Calculated properties

## interfacial O vacancy in the SiO₂/Si(001) model 3, 0.9 Å into the Si from interface 1, total charge 0, reaction: Si-Si + H2O → Si-OH + H-Si
r2SCAN+rVV10 results
remark: one path at one site in one model; the bonds that change differ from those named; the reactants have a lower arrangement; not checked against measurements
E_IS relative to neutral site + H₂O(g): -0.30 eV

## V_O near the interface of HfO₂/SiO₂ on Si₀.₇₅Ge₀.₂₅(001) pseudomorphically strained to Si, 2.6 Å into the amorphous SiO2 from interface 1, the upper (001) face of Si0.75Ge0.25 against SiO2, total charge 0, reaction: among the atoms of Si-Si + H2O, a step that breaks Si-H and O-H and forms Si-H and O-H
r2SCAN+rVV10 results
remark: one path at one site in one model; not checked against measurements
E_IS relative to neutral site + H₂O(g): -3.07 eV
energy of the final state with respect to the neutral site plus free H₂O: -3.05 eV

## interface-adjacent O vacancy for o-HfO₂(100) on a-SiO₂, 1.9 Å into the amorphous SiO2 from interface 1, total charge 0, reaction: Si-Si + H2O → Si-OH + H-Si
RPBE results
remark: one path at one site in one model; the bonds that change differ from those named; not checked against measurements
E_IS relative to neutral site + H₂O(g): 0.03 eV
E_TS relative to neutral site + H₂O(g): 2.31 eV
energy of the final state with respect to the neutral site plus free H₂O: 0.95 eV

## near-interface V_O, amorphous SiO₂ on 1L MoS₂, 3.2 Å into the amorphous SiO2 from interface 1, total charge 0, reaction: Si-Si + H2O → Si-OH + H-Si
HSE06+D3(BJ) results
remark: one path at one site in one model; an end point may not be fully relaxed; may include a change elsewhere in the stack; the reactants have a lower arrangement; not checked against measurements
E_IS relative to neutral site + H₂O(g): -0.49 eV

## V_O near the interfaces of SiO₂ on the two polar faces of 4H-SiC, 1.2 Å into the amorphous SiO2 from interface 2, the C face, (000-1), of 4H-SiC against SiO2, total charge 0, reaction: Si-Si + H2O → Si-OH + H-Si
RPBE results
remark: one path at one site in one model; not checked against measurements
E_IS relative to neutral site + H₂O(g): -0.11 eV
energy of the final state with respect to the neutral site plus free H₂O: -1.54 eV